First-principles data

Within r2SCAN shifted to the HSE06 gap, Li3Nb7O19 (P63/m) is found to have an E$_{onset}$ (direct absorption, α = 1/μm) of 3.99 eV, a calculated absorption threshold measured from the band-gap energy of 0.40 eV, an E$_{onset}$ (direct absorption, α = 10/μm) of 4.38 eV, a direct optical absorption coefficient α at λ = 589 nm of 0.00 per μm and an ideal solar cell efficiency for a 0.5 μm thick absorber with direct absorption only of 0.1 %. Within r2SCAN+rVV10 shifted to the HSE06 gap, triclinic RbPuSn$_{2}$Br$_{8}$ (P-1) is found to have an E$_{onset}$ (direct absorption, α = 1/μm) of 3.51 eV, a calculated absorption threshold measured from the band-gap energy of 0.56 eV, an E$_{onset}$ (direct absorption, α = 10/μm) of 5.16 eV, a direct optical absorption coefficient α at λ = 589 nm of 0.00 per μm and an ideal solar cell efficiency for a 0.5 μm thick absorber with direct absorption only of 0.8 %. Within r2SCAN+rVV10 shifted to the HSE06 gap, monoclinic C$_{17}$H$_{13}$CuN$_{3}$O$_{6}$ (C2) is found to have an E$_{onset}$ (direct absorption, α = 1/μm) of 3.90 eV, a calculated absorption threshold measured from the band-gap energy of 0.39 eV, an E$_{onset}$ (direct absorption, α = 10/μm) of 5.17 eV, a direct optical absorption coefficient α at λ = 589 nm of 0.00 per μm and an ideal solar cell efficiency for a 0.5 μm thick absorber with direct absorption only of 0.2 %. monoclinic C$_{10}$H$_{10}$V (P2$_{1}$/c) was studied in r2SCAN+rVV10 shifted to the HSE06 gap, where its E$_{onset}$ (direct absorption, α = 1/μm) equals 3.91 eV, its calculated absorption threshold measured from the band-gap energy equals 0.11 eV, its E$_{onset}$ (direct absorption, α = 10/μm) equals 5.65 eV, its direct optical absorption coefficient α at λ = 589 nm equals 0.00 per μm and its ideal solar cell efficiency for a 0.5 μm thick absorber with direct absorption only equals 0.1 %. monoclinic Li$_{4}$InOsO$_{6}$ (C2) was studied in r2SCAN shifted to the HSE06 gap, where its E$_{onset}$ (direct absorption, α = 1/μm) equals 2.85 eV, its calculated absorption threshold measured from the band-gap energy equals 0.09 eV, its E$_{onset}$ (direct absorption, α = 10/μm) equals 3.07 eV, its direct optical absorption coefficient α at λ = 589 nm equals 0.00 per μm and its ideal solar cell efficiency for a 0.5 μm thick absorber with direct absorption only equals 6.1 %. monoclinic Na$_{4}$Mn$_{2}$(P$_{2}$O$_{7}$)F$_{6}$ (P2/c) was studied in r2SCAN+U shifted to the HSE06 gap, where its E$_{onset}$ (direct absorption, α = 1/μm) equals 3.59 eV, its calculated absorption threshold measured from the band-gap energy equals 0.24 eV, its E$_{onset}$ (direct absorption, α = 10/μm) equals 4.74 eV, its direct optical absorption coefficient α at λ = 589 nm equals 0.00 per μm and its ideal solar cell efficiency for a 0.5 μm thick absorber with direct absorption only equals 0.3 %. triclinic K$_{2}$Np$_{3}$O$_{8}$(SeO$_{3}$)$_{2}$ (P-1) was studied in r2SCAN shifted to the HSE06 gap, where its E$_{onset}$ (direct absorption, α = 1/μm) equals 3.46 eV, its calculated absorption threshold measured from the band-gap energy equals 0.10 eV, its E$_{onset}$ (direct absorption, α = 10/μm) equals 4.49 eV, its direct optical absorption coefficient α at λ = 589 nm equals 0.00 per μm and its ideal solar cell efficiency for a 0.5 μm thick absorber with direct absorption only equals 1.3 %. Within r2SCAN shifted to the HSE06 gap, BaMg2S3 (Immm) is found to have an E$_{onset}$ (direct absorption, α = 1/μm) of 3.62 eV, a calculated absorption threshold measured from the band-gap energy of 0.68 eV, an E$_{onset}$ (direct absorption, α = 10/μm) of 4.56 eV, a direct optical absorption coefficient α at λ = 589 nm of 0.00 per μm and an ideal solar cell efficiency for a 0.5 μm thick absorber with direct absorption only of 0.9 %. Within r2SCAN+rVV10 shifted to the HSE06 gap, tetragonal Li$_{2}$BeI$_{4}$ (I-42m) is found to have an E$_{onset}$ (direct absorption, α = 1/μm) of 5.68 eV, a calculated absorption threshold measured from the band-gap energy of 0.37 eV, an E$_{onset}$ (direct absorption, α = 10/μm) of 5.96 eV, a direct optical absorption coefficient α at λ = 589 nm of 0.00 per μm and an ideal solar cell efficiency for a 0.5 μm thick absorber with direct absorption only of 0.0 %. orthorhombic TlCdBr$_{3}$ (Pnma) was studied in r2SCAN+rVV10 shifted to the HSE06 gap, where its E$_{onset}$ (direct absorption, α = 1/μm) equals 4.19 eV, its calculated absorption threshold measured from the band-gap energy equals 0.60 eV, its E$_{onset}$ (direct absorption, α = 10/μm) equals 4.34 eV, its direct optical absorption coefficient α at λ = 589 nm equals 0.00 per μm and its ideal solar cell efficiency for a 0.5 μm thick absorber with direct absorption only equals 0.2 %. trigonal CsRb$_{2}$Bi$_{2}$Cl$_{9}$ (P-3m1) was studied in r2SCAN+rVV10 shifted to the HSE06 gap, where its E$_{onset}$ (direct absorption, α = 1/μm) equals 3.85 eV, its calculated absorption threshold measured from the band-gap energy equals 0.04 eV, its E$_{onset}$ (direct absorption, α = 10/μm) equals 4.14 eV, its direct optical absorption coefficient α at λ = 589 nm equals 0.00 per μm and its ideal solar cell efficiency for a 0.5 μm thick absorber with direct absorption only equals 0.2 %. Within r2SCAN+rVV10 shifted to the HSE06 gap, triclinic C$_{21}$H$_{14}$O$_{2}$Se (P1) is found to have an E$_{onset}$ (direct absorption, α = 1/μm) of 3.13 eV, a calculated absorption threshold measured from the band-gap energy of 0.03 eV, an E$_{onset}$ (direct absorption, α = 10/μm) of 3.67 eV, a direct optical absorption coefficient α at λ = 589 nm of 0.00 per μm and an ideal solar cell efficiency for a 0.5 μm thick absorber with direct absorption only of 3.0 %. Cs2Ce(PO4)2 (P-3m1) was studied in r2SCAN shifted to the HSE06 gap, where its E$_{onset}$ (direct absorption, α = 1/μm) equals 3.31 eV, its calculated absorption threshold measured from the band-gap energy equals 0.10 eV, its E$_{onset}$ (direct absorption, α = 10/μm) equals 3.35 eV, its direct optical absorption coefficient α at λ = 589 nm equals 0.00 per μm and its ideal solar cell efficiency for a 0.5 μm thick absorber with direct absorption only equals 2.2 %. Within r2SCAN shifted to the HSE06 gap + spin-orbit coupling, Rb2ThI2Cl4 (I4/mmm) is found to have an E$_{onset}$ (direct absorption, α = 1/μm) of 4.91 eV, a calculated absorption threshold measured from the band-gap energy of 0.12 eV, an E$_{onset}$ (direct absorption, α = 10/μm) of 5.21 eV, a direct optical absorption coefficient α at λ = 589 nm of 0.00 per μm and an ideal solar cell efficiency for a 0.5 μm thick absorber with direct absorption only of 0.0 %. Within r2SCAN shifted to the HSE06 gap, Yb(BH4)2 (P42/m) is found to have an E$_{onset}$ (direct absorption, α = 1/μm) of 3.48 eV, a calculated absorption threshold measured from the band-gap energy of 0.12 eV, an E$_{onset}$ (direct absorption, α = 10/μm) of 3.63 eV, a direct optical absorption coefficient α at λ = 589 nm of 0.00 per μm and an ideal solar cell efficiency for a 0.5 μm thick absorber with direct absorption only of 1.4 %. Within r2SCAN+rVV10 shifted to the HSE06 gap, Mg5O4(OH)2 (P-3m1) is found to have an E$_{onset}$ (direct absorption, α = 1/μm) of 6.04 eV, a calculated absorption threshold measured from the band-gap energy of 0.03 eV, an E$_{onset}$ (direct absorption, α = 10/μm) of 7.28 eV, a direct optical absorption coefficient α at λ = 589 nm of 0.00 per μm and an ideal solar cell efficiency for a 0.5 μm thick absorber with direct absorption only of 0.0 %. Within r2SCAN+rVV10 shifted to the HSE06 gap, monoclinic V$_{3}$O$_{7}$(OH) (P2$_{1}$/m) is found to have an E$_{onset}$ (direct absorption, α = 1/μm) of 3.56 eV, a calculated absorption threshold measured from the band-gap energy of 0.17 eV, an E$_{onset}$ (direct absorption, α = 10/μm) of 3.59 eV, a direct optical absorption coefficient α at λ = 589 nm of 0.00 per μm and an ideal solar cell efficiency for a 0.5 μm thick absorber with direct absorption only of 1.0 %. rhombohedral Ba$_{4}$Mn$_{3}$HfO$_{12}$ (R-3m) was studied in r2SCAN+U shifted to the HSE06 gap, where its E$_{onset}$ (direct absorption, α = 1/μm) equals 4.01 eV, its calculated absorption threshold measured from the band-gap energy equals 0.13 eV, its E$_{onset}$ (direct absorption, α = 10/μm) equals 4.20 eV, its direct optical absorption coefficient α at λ = 589 nm equals 0.00 per μm and its ideal solar cell efficiency for a 0.5 μm thick absorber with direct absorption only equals 0.0 %. Rb5ErHfMo6O24 (R-3c) was studied in r2SCAN shifted to the HSE06 gap (remark: 4f levels left out), where its E$_{onset}$ (direct absorption, α = 1/μm) equals 5.36 eV, its calculated absorption threshold measured from the band-gap energy equals 0.01 eV, its E$_{onset}$ (direct absorption, α = 10/μm) equals 5.75 eV, its direct optical absorption coefficient α at λ = 589 nm equals 0.00 per μm and its ideal solar cell efficiency for a 0.5 μm thick absorber with direct absorption only equals 0.0 %. Within r2SCAN+rVV10 shifted to the HSE06 gap, C6H11AlCl2O (P-1, no. 2) is found to have an E$_{onset}$ (direct absorption, α = 1/μm) of 7.60 eV, a calculated absorption threshold measured from the band-gap energy of 0.26 eV, an E$_{onset}$ (direct absorption, α = 10/μm) of 7.94 eV, a direct optical absorption coefficient α at λ = 589 nm of 0.00 per μm and an ideal solar cell efficiency for a 0.5 μm thick absorber with direct absorption only of 0.0 %. C2H9AgN2O2 (P21/c, no. 14) was studied in r2SCAN+rVV10 shifted to the HSE06 gap, where its E$_{onset}$ (direct absorption, α = 1/μm) equals 5.36 eV, its calculated absorption threshold measured from the band-gap energy equals 0.84 eV, its E$_{onset}$ (direct absorption, α = 10/μm) equals 5.47 eV, its direct optical absorption coefficient α at λ = 589 nm equals 0.00 per μm and its ideal solar cell efficiency for a 0.5 μm thick absorber with direct absorption only equals 0.0 %. monoclinic C$_{5}$H$_{12}$ClN (P2$_{1}$/c) was studied in r2SCAN+rVV10 shifted to the HSE06 gap, where its E$_{onset}$ (direct absorption, α = 1/μm) equals 5.93 eV, its calculated absorption threshold measured from the band-gap energy equals 0.00 eV, its E$_{onset}$ (direct absorption, α = 10/μm) equals 5.95 eV, its direct optical absorption coefficient α at λ = 589 nm equals 0.00 per μm and its ideal solar cell efficiency for a 0.5 μm thick absorber with direct absorption only equals 0.0 %. K3Bi2(AsO4)3 (C2/c) was studied in r2SCAN shifted to the HSE06 gap, where its E$_{onset}$ (direct absorption, α = 1/μm) equals 4.99 eV, its calculated absorption threshold measured from the band-gap energy equals 0.04 eV, its E$_{onset}$ (direct absorption, α = 10/μm) equals 5.34 eV, its direct optical absorption coefficient α at λ = 589 nm equals 0.00 per μm and its ideal solar cell efficiency for a 0.5 μm thick absorber with direct absorption only equals 0.0 %. Within r2SCAN+rVV10 shifted to the HSE06 gap, SrLa2Br8 (C2/m) is found to have an E$_{onset}$ (direct absorption, α = 1/μm) of 4.51 eV, a calculated absorption threshold measured from the band-gap energy of 0.18 eV, an E$_{onset}$ (direct absorption, α = 10/μm) of 4.88 eV, a direct optical absorption coefficient α at λ = 589 nm of 0.00 per μm and an ideal solar cell efficiency for a 0.5 μm thick absorber with direct absorption only of 0.0 %. K3Sb(NO3)3F3 (Cmc21) was studied in r2SCAN shifted to the HSE06 gap, where its E$_{onset}$ (direct absorption, α = 1/μm) equals 5.63 eV, its calculated absorption threshold measured from the band-gap energy equals 0.34 eV, its E$_{onset}$ (direct absorption, α = 10/μm) equals 6.33 eV, its direct optical absorption coefficient α at λ = 589 nm equals 0.00 per μm and its ideal solar cell efficiency for a 0.5 μm thick absorber with direct absorption only equals 0.0 %. monoclinic RbBiCl$_{4}$ (C2/c) was studied in r2SCAN+rVV10 shifted to the HSE06 gap, where its E$_{onset}$ (direct absorption, α = 1/μm) equals 4.68 eV, its calculated absorption threshold measured from the band-gap energy equals 0.13 eV, its E$_{onset}$ (direct absorption, α = 10/μm) equals 4.78 eV, its direct optical absorption coefficient α at λ = 589 nm equals 0.00 per μm and its ideal solar cell efficiency for a 0.5 μm thick absorber with direct absorption only equals 0.0 %. Within r2SCAN shifted to the HSE06 gap, huntite-type dysprosium aluminum borate (remark: 4f levels left out) is found to have an E$_{onset}$ (direct absorption, α = 1/μm) of 7.55 eV, a calculated absorption threshold measured from the band-gap energy of 0.07 eV, an E$_{onset}$ (direct absorption, α = 10/μm) of 8.21 eV, a direct optical absorption coefficient α at λ = 589 nm of 0.00 per μm and an ideal solar cell efficiency for a 0.5 μm thick absorber with direct absorption only of 0.0 %. Within r2SCAN shifted to the HSE06 gap, hexagonal silicon pyrophosphate (P6$_{3}$/m) is found to have an E$_{onset}$ (direct absorption, α = 1/μm) of 9.02 eV, a calculated absorption threshold measured from the band-gap energy of 0.83 eV, an E$_{onset}$ (direct absorption, α = 10/μm) of 10.02 eV, a direct optical absorption coefficient α at λ = 589 nm of 0.00 per μm and an ideal solar cell efficiency for a 0.5 μm thick absorber with direct absorption only of 0.0 %. Within r2SCAN shifted to the HSE06 gap + spin-orbit coupling, rhombohedral Tl$_{2}$CeU$_{3}$O$_{12}$ (R-3m) is found to have an E$_{onset}$ (direct absorption, α = 1/μm) of 3.33 eV, a calculated absorption threshold measured from the band-gap energy of 0.14 eV, an E$_{onset}$ (direct absorption, α = 10/μm) of 3.87 eV, a direct optical absorption coefficient α at λ = 589 nm of 0.00 per μm and an ideal solar cell efficiency for a 0.5 μm thick absorber with direct absorption only of 2.2 %. Within r2SCAN shifted to the HSE06 gap, Zn2As2O7 (C2/c) is found to have an E$_{onset}$ (direct absorption, α = 1/μm) of 4.89 eV, a calculated absorption threshold measured from the band-gap energy of 0.69 eV, an E$_{onset}$ (direct absorption, α = 10/μm) of 5.76 eV, a direct optical absorption coefficient α at λ = 589 nm of 0.00 per μm and an ideal solar cell efficiency for a 0.5 μm thick absorber with direct absorption only of 0.0 %. Rb3BaMg2H9 (P-3m1) was studied in r2SCAN shifted to the HSE06 gap, where its E$_{onset}$ (direct absorption, α = 1/μm) equals 3.59 eV, its calculated absorption threshold measured from the band-gap energy equals 0.20 eV, its E$_{onset}$ (direct absorption, α = 10/μm) equals 4.49 eV, its direct optical absorption coefficient α at λ = 589 nm equals 0.00 per μm and its ideal solar cell efficiency for a 0.5 μm thick absorber with direct absorption only equals 1.1 %. Within r2SCAN shifted to the HSE06 gap, monoclinic tin tungstate (P2/c) is found to have an E$_{onset}$ (direct absorption, α = 1/μm) of 3.16 eV, a calculated absorption threshold measured from the band-gap energy of 0.07 eV, an E$_{onset}$ (direct absorption, α = 10/μm) of 3.76 eV, a direct optical absorption coefficient α at λ = 589 nm of 0.00 per μm and an ideal solar cell efficiency for a 0.5 μm thick absorber with direct absorption only of 2.9 %.